- amorphous SiO2 surface with an OH density of 4.1 nm⁻², tetraisopropoxohafnium adsorbed, in-plane cell area 1.45 nm², pressure of the gas 10 Pa: transition-state theory on ωB97M-V//r2SCAN+rVV10 (remark: not checked against measurements; one patch of a glass that a learned potential made; the slab has a lower form) log10 of the equilibrium fractional coverage of the molecular (non-dissociated) precursor state at 250 °C, ignoring its reactions -1.8